Simulation summary

formula  case  method  remark  relative energy of substitutional Sc, referenced to the most stable Sc state there [eV]  energy of the Sc–vacancy pair on the Ru lattice sites above the Sc ground-state configuration there [eV]
interfacial diffusion of Sc at the Ru(0001)/TiN(111) coincidence interface with Ti-terminated TiN  near-coincidence 16:13 cell, rotated through 13.9°, TiN layer under 0.3% and 0.3% in-plane strain  RPBE  the same calculation in r2SCAN missed its lab check; an idealized interface  0.00  1.28